Simulation summary

Calculations on ScSnGeSbSe5 (space group P3m1) (+1% biaxial strain in the (0001) plane) with DFT (LDA) yield a computed minimum direct band gap of 0.674 eV.
Calculations on MgZnSi₂N₄ (space group Pc, no. 7) (ε_biax = +2% in the (001) plane) with DFT-PBE yield a computed minimum direct band gap of 3.525 eV.